compound	space group	case	functional	remark	result
CsNaMnH6	No. 216	-	HSE	-	largest local magnetic moment (spin contribution) 2.394 μB
Ag5HgVO6	No. 163	-	r²SCAN	-	largest local magnetic moment (spin contribution) 0.000 μB
MnBi2Te4	-	2D sheet	vdW-DF2	-	largest local magnetic moment (spin contribution) 4.554 μB
LiPdMnF6	P42nm	-	PBE+U	-	largest local magnetic moment (spin contribution) 4.590 μB
Fe2NiV6O18	P-1	-	PBE+U	-	largest local magnetic moment (spin contribution) 3.720 μB
MgVGeO5	No. 2	-	r²SCAN	-	largest local magnetic moment (spin contribution) 1.020 μB
FePO3	No. 12	-	LDA+U	not the ground state	largest local magnetic moment (spin contribution) 3.576 μB
CuCrTiSe4	No. 46	-	r²SCAN	-	largest local magnetic moment (spin contribution) 3.038 μB
CaMn2Se3	No. 164	-	r²SCAN	not the ground state	largest local magnetic moment (spin contribution) 4.489 μB
Mn2Fe2Ta2O9	No. 165	-	r²SCAN	-	largest local magnetic moment (spin contribution) 4.480 μB
CsVMo2O8	No. 164	at p = 4 GPa	GGA-PBEsol	-	largest local magnetic moment (spin contribution) 1.490 μB
Ni6MnO8	No. 166	+1% (0001) biaxial strain, out-of-plane dimension fixed	GGA-PBE	-	largest local magnetic moment (spin contribution) 2.771 μB; elastic strain energy 1.982 meV per atom; avg. in-plane stress (+ = tension) 3.633 GPa